First-principles data

We ran r2SCAN on GaGeSi₂N₅ (space group P2₁/c) and found that its computed electronic band gap is 3.39 eV. We ran r2SCAN on CuIn2GeO6 (space group P21/c) and found that its computed electronic band gap is 1.36 eV. We ran HSE06 on Cs₃Au₃Bi₂ (space group C2/m) and found that its computed electronic band gap is 1.23 eV. When As9F (space group P3) is calculated with r²SCAN+rVV10, the computed electronic band gap is 1.90 eV. We ran r²SCAN+rVV10 on VRhBi (space group F-43m) and found that its computed electronic band gap is 0.00 eV. When TiNb₃Te₆ (space group P6₃22) is calculated with r²SCAN+rVV10, the computed electronic band gap is 0.00 eV. When FeNi2Bi (space group Fm-3m) is calculated with r²SCAN+rVV10, the computed electronic band gap is 0.00 eV. We ran r²SCAN+U on BaCuB₂O₅ (space group C2) and found that its computed electronic band gap is 2.22 eV. We ran r2SCAN on TiRu₃B₂ (space group Cmc2₁) and found that its computed electronic band gap is 0.00 eV. When LiYTeS (space group R3m) is calculated with HSE06, the computed electronic band gap is 1.70 eV. We ran r2SCAN on Co2NiB2 (space group Cmmm) and found that its computed electronic band gap is 0.00 eV. When V₂W₂O₉ (space group R-3c) is calculated with HSE06, the computed electronic band gap is 0.71 eV. When BaC3P3O9NH10 (space group P-1) is calculated with HSE06, the computed electronic band gap is 7.58 eV. We ran r2SCAN on AgInSb₂ (space group P4₂/mmc) and found that its computed electronic band gap is 0.00 eV. We ran r²SCAN+rVV10 on AuRuF₇ (space group P2₁/c) and found that its computed electronic band gap is 0.81 eV. We ran r2SCAN on BaAg₃GaSe₄ (space group I222) and found that its computed electronic band gap is 0.00 eV. We ran r²SCAN+rVV10 on Y2Sc2ZrP3 (space group P1) and found that its computed electronic band gap is 0.00 eV. When SrCr₂Te₄ (space group Imma) is calculated with r²SCAN+rVV10, the computed electronic band gap is 0.05 eV. We ran HSE06 on CsKSe (space group Pnma) and found that its computed electronic band gap is 3.06 eV. We ran r²SCAN+U on MgCrF5 (space group C2/c) and found that its computed electronic band gap is 3.07 eV. We ran r²SCANh on K₂TiTe₃ (space group Cmc2₁) and found that its computed electronic band gap is 1.30 eV. We ran HSE06 on Li3WO4(OH) (space group P-1) and found that its computed electronic band gap is 5.30 eV. When HgW₆O₁₈ (space group Pmc2₁) is calculated with HSE06, the computed electronic band gap is 0.74 eV. When Mg₂FeZnGe₂ (space group P4/nmm) is calculated with r2SCAN, the computed electronic band gap is 0.00 eV.